Calculated properties

the aqueous cleavage of the Si-O bond of SiF-O at a corner of the prism Si6O9, on the edge between its two triangles, whose other corners bear H (a cluster model of SiO2) by HF, 3 further explicit waters, etchant at 1 mol/L, associative path by ωB97M-V/C-PCM//B3LYP-D4 (remark: this method missed its lab check) → ΔG_RC relative to isolated reactants (T = 25 °C) 30.6 kJ mol⁻¹, ΔG‡(TS1) vs. separated reactants (Si–F formation + H transfer, 25 °C) 51.2 kJ mol⁻¹, free energy of intermediate 1 (adduct) at 25 °C with respect to the separated reactants 43.5 kJ mol⁻¹, G(TS2) − ΣG(isolated reactants) for the Si–O bond-forming step at 25 °C 66.5 kJ mol⁻¹, Gibbs energy ΔG of the 2nd intermediate (addition complex) relative to the infinitely separated reactants at 25 °C 63.6 kJ mol⁻¹, relative Gibbs energy of intermediate 3 (adduct, 25 °C, separated reactants = 0) 47.3 kJ mol⁻¹
the aqueous cleavage of the Si-N bond of Si(SiH3)3-NHSiH3 (a cluster model of silicon-rich nitride) by HF2⁻, 3 further explicit waters, etchant at 1 mol/L, associative path by LC-ωPBE-D3(BJ)/SMD//B3LYP-D4 (remark: this method missed its lab check) → ΔG_RC relative to isolated reactants (T = 25 °C) 31.4 kJ mol⁻¹, ΔG‡(TS1) vs. separated reactants (Si–F formation + H transfer, 25 °C) 48.0 kJ mol⁻¹, Gibbs free energy of the intermediate (adduct) relative to the separated reactants at 25 °C 6.5 kJ mol⁻¹, G(product complex) − G(separated reactants) at 25 °C -1.8 kJ mol⁻¹
the aqueous oxidation of the Si-Si bond of SiH2F-SiH3 (a cluster model of silicon) by H2O2 with NH3, 3 further explicit waters, etchant at 1 mol/L, its parts already together, multistep oxidation by PBE0-D3(BJ)/SMD//B3LYP-D4 (remark: this method missed its lab check) → ΔG_RC relative to isolated reactants (T = 25 °C) 22.3 kJ mol⁻¹, Gibbs activation energy ΔG‡ of TS1 measured from the separate reactants (2 H transfers with formation of the Si-O bond, 25 °C) 23.8 kJ mol⁻¹, Gibbs free energy of the intermediate (adduct) relative to the separated reactants at 25 °C 1.5 kJ mol⁻¹, Gibbs energy at 25 °C of the second activated complex (formation of Si–O, scission of Si–Si and O–O, transfer of hydrogen) taking the separated reactants as zero 21.9 kJ mol⁻¹, G(product complex) − G(separated reactants) at 25 °C -499.7 kJ mol⁻¹
SiH₂(SiH₃)-H + H2O (aqueous Si–H cleavage, H₃PO₄-assisted, Si cluster model), reactants plus 3 explicit H2O, etchant conc. 1 M, direct non-adduct route by PBE0-D3(BJ)/SMD//B3LYP-D4 (remark: this method missed its lab check) → ΔG_RC relative to isolated reactants (T = 25 °C) 31.3 kJ mol⁻¹, ΔG_TS relative to the free reactants at 25 °C (Si–O formed, Si–H broken, 3 H transferred) 126.3 kJ mol⁻¹, G(product complex) − G(separated reactants) at 25 °C -22.9 kJ mol⁻¹
the aqueous cleavage of the In-O bond of In(OH)2(H2O)-OSi(OH)3 (a cluster model of a silicate of In) by HF with H3O⁺, 3 further explicit waters, etchant at 1 mol/L, its parts already together, a path on which the metal first binds the new group by LC-ωPBE-D3(BJ)/SMD//B3LYP-D4 (remark: this method missed its lab check; includes the metal's uptake of water; the metal may hold too few waters; forms with a further bridge, which can be much lower, were left out) → ΔG_RC relative to isolated reactants (T = 25 °C) -91.3 kJ mol⁻¹, Gibbs free energy of the first transition state (In-F bond formation) relative to the separated reactants at 25 °C -64.9 kJ mol⁻¹, Gibbs free energy at 25 °C of intermediate Int1 (after the metal binds a new ligand other than water, before bond cleavage) referenced to the infinitely separated reactants -99.8 kJ mol⁻¹, free energy at 25 °C of the second activated complex (2 hydrogen transfers) relative to the sum of the individual reactant free energies -77.0 kJ mol⁻¹, Gibbs free energy change at 25 °C from the separated reactants to the second intermediate, with the bond intact and a new non-water ligand on the metal center -77.8 kJ mol⁻¹, free energy at 25 °C of the third activated complex (cleavage of the In-O bond) with the separated reactants taken as zero -55.2 kJ mol⁻¹
aqueous cleavage of the Si-O bond of Si(CH3)2-O in the ring Si(CH3)2O(SiH2O)3 (a cluster model of a low-k organosilicate) by acid hydrolysis with H3O⁺, associative pathway, 3 additional explicit waters, etchant concentration 1 mol/L by ωB97M-V/SMD//B3LYP-D4 (remark: this method missed its lab check; probably too high, as the hydronium must stay beside the bond) → ΔG_RC relative to isolated reactants (T = 25 °C) 37.5 kJ mol⁻¹, Gibbs activation energy ΔG‡ of TS1 measured from the separate reactants (2 H transfers with formation of the Si-O bond, 25 °C) 100.1 kJ mol⁻¹, G(product complex) − G(separated reactants) at 25 °C 52.9 kJ mol⁻¹
aqueous cleavage of the Si-O bond of SiH2(SiH3)-OH (a cluster model of silicon) by OH⁻, associative pathway, 3 additional explicit waters, etchant concentration 1 mol/L by LC-ωPBE-D3(BJ)/SMD//B3LYP-D4 (remark: this method missed its lab check) → ΔG_RC relative to isolated reactants (T = 25 °C) -4.1 kJ mol⁻¹, Gibbs free energy of the first transition state (Si-O bond formation) relative to the separated reactants at 25 °C 47.5 kJ mol⁻¹, Gibbs free energy of the intermediate (adduct) relative to the separated reactants at 25 °C 18.0 kJ mol⁻¹, ΔG(isolated reactants → transition state 2) for cleavage of the Si–O bond at 25 °C 42.6 kJ mol⁻¹, G(product complex) − G(separated reactants) at 25 °C -10.2 kJ mol⁻¹
the aqueous oxidation of the Ge-Si bond of GeH2(OH)-SiH3 (a cluster model of SiGe) by ClO⁻, 3 further explicit waters, etchant at 1 mol/L, multistep oxidation by PBE0-D3(BJ)/SMD//B3LYP-D4 (remark: this method missed its lab check) → ΔG_RC relative to isolated reactants (T = 25 °C) 19.4 kJ mol⁻¹, Gibbs free energy of the intermediate (adduct) relative to the separated reactants at 25 °C 35.8 kJ mol⁻¹, Gibbs energy of the second transition state relative to the separated reactants, Si–O forms, Ge–Si breaks and O–Cl breaks, 25 °C 47.8 kJ mol⁻¹, G(product complex) − G(separated reactants) at 25 °C -393.6 kJ mol⁻¹
neutral-water cleavage of the Si-Si bond in SiH₃-SiH₃, a cluster model for silicon, in the aqueous phase, in neat water with 2 additional explicit waters, direct route without adduct formation by LC-ωPBE-D3(BJ)/SMD//B3LYP-D4 (remark: this method missed its lab check) → ΔG_RC relative to isolated reactants (T = 25 °C) 21.7 kJ mol⁻¹, Gibbs free energy of the TS relative to separated reactants, Si-O formation with Si-Si cleavage and H transfer, at 25 °C 160.6 kJ mol⁻¹, G(product complex) − G(separated reactants) at 25 °C -45.0 kJ mol⁻¹
wet-etch step in which aqueous F⁻ breaks the Sn-O bond of the SnO₂ cluster model Sn(OH)₃-OSn(OH)₃, no extra explicit H2O, [etchant] = 1 M, pathway where the new group coordinates to the metal first by LC-ωPBE-D3(BJ)/SMD//B3LYP-D4 (remark: this method missed its lab check; includes the metal's uptake of water; the metal may hold too few waters; with so few waters the separated reactants lie too high, so the etchant seems too reactive; forms with a further bridge, which can be much lower, were left out) → ΔG_RC relative to isolated reactants (T = 25 °C) -48.9 kJ mol⁻¹
breaking of the Sn-O bond in a cluster model of SnO₂, Sn(OH)₂F-OSn(OH)₃, by aqueous H₂O₂ along a pathway that preserves the latter's O-O bond, 3 added explicit waters, c(etchant) = 1 mol/L, via initial addition of the new group to the metal by ωB97M-V/SMD//B3LYP-D4 (remark: this method missed its lab check; includes the metal's uptake of water; the metal may hold too few waters; forms with a further bridge, which can be much lower, were left out) → ΔG_RC relative to isolated reactants (T = 25 °C) -86.8 kJ mol⁻¹, Gibbs free energy of the first transition state (Sn-O bond formation) relative to the separated reactants at 25 °C -71.1 kJ mol⁻¹, Gibbs free energy at 25 °C of intermediate Int1 (after the metal binds a new ligand other than water, before bond cleavage) referenced to the infinitely separated reactants -97.7 kJ mol⁻¹, ΔG‡(TS2, H transfer) measured from the separated reactants at 25 °C -72.9 kJ mol⁻¹, Gibbs free energy change at 25 °C from the separated reactants to the second intermediate, with the bond intact and a new non-water ligand on the metal center -102.5 kJ mol⁻¹, TS3 free energy vs. free reactants (H transfer with Sn-O bond rupture, 25 °C) -52.1 kJ mol⁻¹
aqueous-phase HF attack cleaving the B–O linkage of a B(OH)F-OSi(OH)₃ cluster representing borosilicate glass, associative pathway, 3 additional explicit waters, etchant concentration 1 mol/L by LC-ωPBE-D3(BJ)/SMD//B3LYP-D4 (remark: this method missed its lab check) → ΔG_RC relative to isolated reactants (T = 25 °C) 14.5 kJ mol⁻¹, G(product complex) − G(separated reactants) at 25 °C -10.0 kJ mol⁻¹
SiF₃–NHSi(CH₃)₃ + H₃O⁺(aq) (Si–N acid hydrolysis, SiCN cluster model), associative pathway, 3 additional explicit waters, etchant concentration 1 mol/L by r2SCAN-D4/SMD//B3LYP-D4 (remark: this method missed its lab check; probably too high, as the hydronium must stay beside the bond) → ΔG_RC relative to isolated reactants (T = 25 °C) 31.6 kJ mol⁻¹, free energy of intermediate 1 (adduct) at 25 °C with respect to the separated reactants 48.6 kJ mol⁻¹, Gibbs energy ΔG of the 2nd intermediate (addition complex) relative to the infinitely separated reactants at 25 °C 2.6 kJ mol⁻¹, relative Gibbs energy of the third transition state (hydrogen transfer, 25 °C, separated reactants = 0) 5.4 kJ mol⁻¹, relative Gibbs energy of intermediate 3 (adduct, 25 °C, separated reactants = 0) -7.4 kJ mol⁻¹, Gibbs energy ΔG of the fourth TS (silicon–nitrogen bond cleavage and hydrogen transfer) relative to the separate reactants at 25 °C 32.2 kJ mol⁻¹
aqueous SiF₃-NHCH₃ + OH⁻ reaction (Si–N cleavage, SiCN cluster model), associative pathway, 3 additional explicit waters, etchant concentration 1 mol/L by PBE0-D3(BJ)/SMD//B3LYP-D4 (remark: this method missed its lab check) → ΔG_RC relative to isolated reactants (T = 25 °C) 35.1 kJ mol⁻¹, Gibbs free energy of the first transition state (Si-O bond formation) relative to the separated reactants at 25 °C 41.4 kJ mol⁻¹, free energy of intermediate 1 (adduct) at 25 °C with respect to the separated reactants 13.5 kJ mol⁻¹, Gibbs energy ΔG of the 2nd intermediate (addition complex) relative to the infinitely separated reactants at 25 °C -59.8 kJ mol⁻¹, free energy at 25 °C of the third activated complex (3 hydrogen transfers) with the separated reactants taken as zero -28.0 kJ mol⁻¹, relative Gibbs energy of intermediate 3 (adduct, 25 °C, separated reactants = 0) -68.8 kJ mol⁻¹
the aqueous cleavage of the Si-N bond of SiF3-NHSiH3 (a cluster model of silicon nitride) by H3PO4, 1 further explicit water, etchant at 1 mol/L, associative path by r2SCAN-D4/SMD//B3LYP-D4 (remark: this method missed its lab check) → ΔG_RC relative to isolated reactants (T = 25 °C) 18.4 kJ mol⁻¹, Gibbs free energy of the first transition state (Si-O bond formation) relative to the separated reactants at 25 °C 25.8 kJ mol⁻¹, free energy of intermediate 1 (adduct) at 25 °C with respect to the separated reactants 5.0 kJ mol⁻¹, ΔG‡(TS2, H transfer) measured from the separated reactants at 25 °C 11.6 kJ mol⁻¹, Gibbs energy ΔG of the 2nd intermediate (addition complex) relative to the infinitely separated reactants at 25 °C -13.6 kJ mol⁻¹, free energy of the Si–O bond-forming transition state TS3 relative to the isolated reactants at 25 °C 0.1 kJ mol⁻¹
wet-etch step in which aqueous F⁻ breaks the Ti-O bond of the TiO₂ cluster model TiF₃-OTi(OH)₃, 3 added explicit waters, c(etchant) = 1 mol/L, via initial addition of the new group to the metal by LC-ωPBE-D3(BJ)/SMD//B3LYP-D4 (remark: this method missed its lab check; includes the metal's uptake of water; the metal may hold too few waters; forms with a further bridge, which can be much lower, were left out) → ΔG_RC relative to isolated reactants (T = 25 °C) -23.6 kJ mol⁻¹, ΔG‡(TS1) vs. separated reactants (Ti–F formation + H transfer, 25 °C) 1.3 kJ mol⁻¹, Gibbs free energy change at 25 °C from the separated reactants to the second intermediate, with the bond intact and a new non-water ligand on the metal center -41.3 kJ mol⁻¹
H₃PO₄-assisted hydrolysis of the Si-O bond of SiF₃-OH in aqueous solution, associative pathway, 3 additional explicit waters, etchant concentration 1 mol/L by r2SCAN-D4/SMD//B3LYP-D4 (remark: this method missed its lab check) → ΔG_RC relative to isolated reactants (T = 25 °C) 0.4 kJ mol⁻¹, Gibbs free energy of the first transition state (Si-O bond formation) relative to the separated reactants at 25 °C 31.3 kJ mol⁻¹, free energy of intermediate 1 (adduct) at 25 °C with respect to the separated reactants 12.5 kJ mol⁻¹, free energy at 25 °C of the second activated complex (2 hydrogen transfers) relative to the sum of the individual reactant free energies 9.0 kJ mol⁻¹, Gibbs energy ΔG of the 2nd intermediate (addition complex) relative to the infinitely separated reactants at 25 °C 2.0 kJ mol⁻¹, relative Gibbs energy of intermediate 3 (adduct, 25 °C, separated reactants = 0) 10.7 kJ mol⁻¹
aqueous Si-N scission with the HF/H₃O⁺ pair as the etchant (Si(OH)₃-NHSi(CH₃)₃ cluster for SiCN), 3 additional explicit water molecules, 1 M preassociated etchant, associative pathway by LC-ωPBE-D3(BJ)/SMD//B3LYP-D4 (remark: this method missed its lab check) → ΔG_RC relative to isolated reactants (T = 25 °C) -8.7 kJ mol⁻¹, Gibbs free energy of the first transition state (Si-F bond formation) relative to the separated reactants at 25 °C 10.5 kJ mol⁻¹, Gibbs free energy of the intermediate (adduct) relative to the separated reactants at 25 °C -39.5 kJ mol⁻¹, ΔG(isolated reactants → transition state 2) for cleavage of the Si–N bond at 25 °C 0.8 kJ mol⁻¹, G(product complex) − G(separated reactants) at 25 °C -86.5 kJ mol⁻¹
neutral aqueous hydrolysis of Ga(OH)₂(H₂O)–AsH₂ (a cluster mimicking GaAs) at the Ga–As bond, hydrolysis pathway, in pure water, 3 extra water molecules treated explicitly by ωB97M-V/SMD//B3LYP-D4 (remark: this method missed its lab check; includes the metal's uptake of water; the metal may hold too few waters) → ΔG_RC relative to isolated reactants (T = 25 °C) -0.2 kJ mol⁻¹, G(product complex) − G(separated reactants) at 25 °C 6.7 kJ mol⁻¹
aqueous Si(OH)F₂-GeH₃ + OH⁻ reaction (Si–Ge cleavage, SiGe cluster model), associative pathway, 3 additional explicit waters, etchant concentration 1 mol/L by PBE0-D3(BJ)/SMD//B3LYP-D4 (remark: this method missed its lab check) → ΔG_RC relative to isolated reactants (T = 25 °C) -31.1 kJ mol⁻¹, Gibbs activation energy ΔG‡ of TS1 measured from the separate reactants (2 H transfers with formation of the Si-O bond, 25 °C) 16.5 kJ mol⁻¹, free energy of intermediate 1 (adduct) at 25 °C with respect to the separated reactants -45.5 kJ mol⁻¹, ΔG(isolated reactants → transition state 2) for cleavage of the Si–Ge bond at 25 °C -15.8 kJ mol⁻¹, ΔG of the second intermediate vs. separated reactants (bond broken, new group bound to the center, 25 °C) -47.0 kJ mol⁻¹, relative Gibbs energy of the third transition state (hydrogen transfer, 25 °C, separated reactants = 0) -44.2 kJ mol⁻¹
the aqueous cleavage of the Si-Si bond of SiH3-SiH3 (a cluster model of silicon) by F⁻, 4 further explicit waters, etchant at 1 mol/L, associative path by PBE0-D3(BJ)/SMD//B3LYP-D4 (remark: this method missed its lab check) → ΔG_RC relative to isolated reactants (T = 25 °C) 27.6 kJ mol⁻¹, Gibbs free energy of the first transition state (Si-F bond formation) relative to the separated reactants at 25 °C 65.5 kJ mol⁻¹, free energy of intermediate 1 (adduct) at 25 °C with respect to the separated reactants 51.5 kJ mol⁻¹, ΔG of the second intermediate vs. separated reactants (bond broken, new group bound to the center, 25 °C) 86.2 kJ mol⁻¹, free energy of the third intermediate, with the bond cleaved and a new group attached to the centre, with respect to the isolated reactants at 25 °C 83.0 kJ mol⁻¹, G_rel of the 4th TS (H transfer, 25 °C, zero at separated reactants) 83.2 kJ mol⁻¹
aqueous silicon–hydrogen bond oxidation in the SiH(SiH₃)₂–H cluster model of Si with HO₂⁻ as the oxidant, with 6 extra water molecules treated explicitly, 1 mol L⁻¹ etchant, oxidation via a multistep mechanism by ωB97M-V/SMD//B3LYP-D4 (remark: this method missed its lab check) → ΔG_RC relative to isolated reactants (T = 25 °C) 21.9 kJ mol⁻¹, Gibbs free energy of the first transition state (Si-O bond formation) relative to the separated reactants at 25 °C 37.2 kJ mol⁻¹, Gibbs free energy of the intermediate (adduct) relative to the separated reactants at 25 °C 24.4 kJ mol⁻¹, Gibbs free energy of TS2 (H–O bond formation, Si–H and O–O bond cleavage) relative to the separated reactants at 25 °C 87.7 kJ mol⁻¹, G(product complex) − G(separated reactants) at 25 °C -405.9 kJ mol⁻¹
oxidation of the Si-Si bond in the silicon cluster model SiH₂(SiH₃)-SiH₃ by H₂O₂ in aqueous solution, with 2 extra water molecules treated explicitly, 1 mol L⁻¹ etchant, oxidation via a multistep mechanism by DLPNO-CCSD(T)/CBS//B3LYP-D4 plus ωB97M-V/SMD solvation (remark: this method missed its lab check) → ΔG_RC relative to isolated reactants (T = 25 °C) 26.6 kJ mol⁻¹, Gibbs free energy of the first transition state (Si-O bond formation) relative to the separated reactants at 25 °C 129.1 kJ mol⁻¹, G_rel (intermediate, scissile bond intact, 25 °C, zero at separated reactants) 122.2 kJ mol⁻¹, ΔG(TS2) vs. separated reactants (Si–O forming, Si–Si and O–O breaking, 25 °C) 124.1 kJ mol⁻¹, G(product complex) − G(separated reactants) at 25 °C -473.5 kJ mol⁻¹
the aqueous cleavage of the Ta-O bond of TaO(OH)2-OTaO(OH)2 (a cluster model of Ta2O5) by water, 2 further explicit waters, in pure water, hydrolysis by PBE0-D3(BJ)/SMD//B3LYP-D4 (remark: this method missed its lab check; includes the metal's uptake of water; the metal may hold too few waters; forms with a further bridge, which can be much lower, were left out) → ΔG_RC relative to isolated reactants (T = 25 °C) -51.7 kJ mol⁻¹, G(product complex) − G(separated reactants) at 25 °C -8.4 kJ mol⁻¹
reaction of H₃PO₄ with WO₂(OH)–OWO₂OH (model compound for WO₃) that cleaves the W–O linkage in aqueous solution, 1 more explicit water molecule(s), etchant 1 M, mechanism in which the metal first takes up the new group by ωB97M-V/C-PCM//B3LYP-D4 (remark: this method missed its lab check; includes the metal's uptake of water; the metal may hold too few waters; forms with a further bridge, which can be much lower, were left out) → ΔG_RC relative to isolated reactants (T = 25 °C) -15.7 kJ mol⁻¹, Gibbs free energy of the first transition state (W-O bond formation) relative to the separated reactants at 25 °C -31.9 kJ mol⁻¹, Gibbs free energy at 25 °C of intermediate Int1 (after the metal binds a new ligand other than water, before bond cleavage) referenced to the infinitely separated reactants -42.2 kJ mol⁻¹, G(TS2) − ΣG(isolated reactants) for the W–O bond-forming step at 25 °C -43.5 kJ mol⁻¹, Gibbs free energy change at 25 °C from the separated reactants to the second intermediate, with the bond intact and a new non-water ligand on the metal center -51.8 kJ mol⁻¹, free energy at 25 °C of the third activated complex (cleavage of the W-O bond) with the separated reactants taken as zero -24.0 kJ mol⁻¹
reaction of H₃PO₄ with AlCl₂(H₂O)–PH₂ (model compound for AlP) that cleaves the Al–P linkage in aqueous solution, 3 added explicit waters, c(etchant) = 1 mol/L, via initial addition of the new group to the metal by PBE0-D3(BJ)/SMD//B3LYP-D4 (remark: this method missed its lab check; includes the metal's uptake of water; the metal may hold too few waters) → ΔG_RC relative to isolated reactants (T = 25 °C) -11.0 kJ mol⁻¹, TS1 Gibbs energy minus the sum of the isolated reactant Gibbs energies (H transfer, T = 25 °C) 2.2 kJ mol⁻¹, relative free energy of intermediate 1 from the separated reactants, bond intact and no new group except water on the metal, 25 °C -70.0 kJ mol⁻¹, Gibbs free energy change at 25 °C from the separated reactants to the second intermediate, with the bond intact and a new non-water ligand on the metal center -45.4 kJ mol⁻¹, relative Gibbs energy of the third transition state (hydrogen transfer, 25 °C, separated reactants = 0) -43.6 kJ mol⁻¹, Gibbs free energy at 25 °C of the 3rd intermediate (bond uncleaved, newly coordinated non-aqua ligand on the metal) minus that of the isolated reactants -89.4 kJ mol⁻¹
aqueous-phase oxidation of SiHF-Si at its Si-Si bond (edge site, H-passivated Si10 cluster, (100) model) by H₂O₂ with HF, microsolvated by 3 additional waters, 1 M etchant with its components preassociated, oxidation via a stepwise route by r2SCAN-D4/SMD//B3LYP-D4 (remark: this method missed its lab check) → ΔG_RC relative to isolated reactants (T = 25 °C) 24.1 kJ mol⁻¹, ΔG‡(TS1) vs. separated reactants (Si–O formation + H transfer, 25 °C) 45.2 kJ mol⁻¹, Gibbs free energy of the intermediate (adduct) relative to the separated reactants at 25 °C 38.9 kJ mol⁻¹, Gibbs energy at 25 °C of the second activated complex (formation of Si–O, scission of Si–Si and O–O, transfer of hydrogen) taking the separated reactants as zero 34.9 kJ mol⁻¹, G(product complex) − G(separated reactants) at 25 °C -467.0 kJ mol⁻¹
cleavage of the Si-C bond in SiF₃-CH₂Cl by aqueous HF, a cluster model for as-deposited and plasma-treated low-k dielectrics, associative pathway, 3 additional explicit waters, etchant concentration 1 mol/L by LC-ωPBE-D3(BJ)/SMD//B3LYP-D4 (remark: this method missed its lab check) → ΔG_RC relative to isolated reactants (T = 25 °C) 29.0 kJ mol⁻¹, Gibbs energy of the first transition state relative to the separated reactants (Si-F forms, Si-O forms and H transfer, 25 °C) 61.8 kJ/mol, Gibbs free energy of the intermediate (adduct) relative to the separated reactants at 25 °C 28.1 kJ mol⁻¹, ΔG of TS2 vs. separated reactants (Si–C cleavage + H transfer, 25 °C) 133.5 kJ mol⁻¹, G(product complex) − G(separated reactants) at 25 °C -87.5 kJ mol⁻¹
Si-O bond-breaking step in the wet etch of Si(CH₃)₂(OH)-OSiH₃ (cluster model of an organosilicate low-k dielectric) by aqueous OH⁻ with N(CH₃)₄⁺, 3 additional explicit water molecules, 1 M preassociated etchant, associative pathway by r2SCAN-D4/SMD//B3LYP-D4 (remark: this method missed its lab check) → ΔG_RC relative to isolated reactants (T = 25 °C) -11.6 kJ mol⁻¹, Gibbs free energy of the first transition state (Si-O bond formation) relative to the separated reactants at 25 °C 52.2 kJ mol⁻¹, Gibbs free energy of the intermediate (adduct) relative to the separated reactants at 25 °C 46.0 kJ mol⁻¹, ΔG(isolated reactants → transition state 2) for cleavage of the Si–O bond at 25 °C 52.9 kJ mol⁻¹, G(product complex) − G(separated reactants) at 25 °C -15.2 kJ mol⁻¹
the aqueous cleavage of the Si-Si bond of Si(SiH3)3-SiH3 (a cluster model of silicon) by acid hydrolysis with H3O⁺, 3 further explicit waters, etchant at 1 mol/L, dissociative path by ωB97M-V/SMD//B3LYP-D4 (remark: this method missed its lab check; probably too high, as the hydronium must stay beside the bond) → ΔG_RC relative to isolated reactants (T = 25 °C) 35.8 kJ mol⁻¹, Gibbs energy of the first transition state relative to the separated reactants (Si-Si breaks and 2 H transfers, 25 °C) 212.4 kJ/mol, relative Gibbs free energy of the intermediate at 25 °C (bond broken and not replaced, separated reactants = 0) 165.3 kJ mol⁻¹, G_rel of the second TS (H transfer and Si–O bond formation, 25 °C, zero at the isolated reactants) 175.9 kJ mol⁻¹, G(product complex) − G(separated reactants) at 25 °C 7.7 kJ mol⁻¹
the aqueous cleavage of the Ge-Ge bond of Ge(OH)F2-GeH3 (a cluster model of germanium) by water, 3 further explicit waters, in pure water, associative path by PBE0-D3(BJ)/SMD//B3LYP-D4 (remark: this method missed its lab check) → ΔG_RC relative to isolated reactants (T = 25 °C) 18.5 kJ mol⁻¹, ΔG‡(TS1) vs. separated reactants (Ge–O formation + H transfer, 25 °C) 52.2 kJ mol⁻¹, free energy of intermediate 1 (adduct) at 25 °C with respect to the separated reactants 28.7 kJ mol⁻¹, Gibbs free energy ΔG at 25 °C of the second transition state, in which the Ge–Ge bond breaks, referenced to infinitely separated reactants 170.0 kJ mol⁻¹, ΔG of the second intermediate vs. separated reactants (bond broken, new group bound to the center, 25 °C) 164.6 kJ mol⁻¹, G(product complex) − G(separated reactants) at 25 °C 35.5 kJ mol⁻¹
aqueous Si(OSiH₃)F₂-OSiH₃ + OH⁻ reaction (Si–O cleavage, SiO₂ cluster model), associative pathway, 4 additional explicit waters, etchant concentration 1 mol/L by ωB97M-V/SMD//B3LYP-D4 (remark: this method missed its lab check) → ΔG_RC relative to isolated reactants (T = 25 °C) 29.1 kJ mol⁻¹, ΔG‡(TS1) vs. separated reactants (Si–O formation + H transfer, 25 °C) 33.0 kJ mol⁻¹, Gibbs free energy of the intermediate (adduct) relative to the separated reactants at 25 °C -54.4 kJ mol⁻¹, ΔG(isolated reactants → transition state 2) for cleavage of the Si–O bond at 25 °C 13.1 kJ mol⁻¹, G(product complex) − G(separated reactants) at 25 °C -45.7 kJ mol⁻¹